First-principles data

rev-vdW-DF2//r2SCAN+rVV10 gives the reaction TiCl4 → TiCl3* + Cl* at a full inhibitor layer of bis(dimethylamino)dimethylsilane (bound by SiMe2(NMe2)2 → SiC6H17N2* + ½ H2; 1.9 per nm²) on clean Ru(0001) (1.57 nm² cell) (remark: not checked against measurements; the inhibitors move aside, over an unknown barrier) an energy of the adsorbed products relative to the separated reactants of -1.58 eV. RPBE//rev-vdW-DF2 predicts that MoO2(ads) → MoO(ads) + O(ads) on the Mo(321) surface (remark: this method puts whole depositions too far uphill) has a ΔrE for separately adsorbed species of 0.03 eV.